Calculated properties

Task: estimate the r2SCAN meta-GGA result for CsCl-type RbBr (Pm-3m) (+2.25% uniaxial strain along [110], other dimensions held).
Answer: lowest optical phonon at the zone centre (negative if imaginary) 68.93 cm⁻¹

Task: estimate the MACE-MPA-0 (machine-learned potential) result for hexagonal CoAg intermetallic (P-6m2).
Answer: lowest optical phonon at the zone centre (negative if imaginary) 82.49 cm⁻¹

Task: estimate the GFN1-xTB (tight binding) result for trigonal Ge5Si3 (P3m1) (+1.2% [1-100] uniaxial strain).
Answer: lowest optical phonon at the zone centre (negative if imaginary) 44.72 cm⁻¹

Q: What does SevenNet-l3i5 (machine-learned potential) give for LuYAl2O6 (P4/mmm)?
A: The lowest optical phonon at the zone centre (negative if imaginary) is -266.1 cm⁻¹.

Task: estimate the DFT (PBEsol) result for tetragonal LiBi intermetallic (P4/mmm).
Answer: lowest optical phonon at the zone centre (negative if imaginary) 189.2 cm⁻¹

Q: What does PET-MAD-S 1.6 (machine-learned potential) give for B1 hafnium carbide (+1% [001] uniaxial strain)?
A: The lowest optical phonon at the zone centre (negative if imaginary) is 379.0 cm⁻¹.

Task: estimate the PET-OMat-S (machine-learned potential) result for marcasite FeTe2 (Pnnm) (-2% uniaxial strain along [010]).
Answer: lowest optical phonon at the zone centre (negative if imaginary) 98.71 cm⁻¹

Task: estimate the DFT (PBEsol) result for rhombohedral gallium scandium nitride GaScN2 (R-3m).
Answer: lowest optical phonon at the zone centre (negative if imaginary) 135.4 cm⁻¹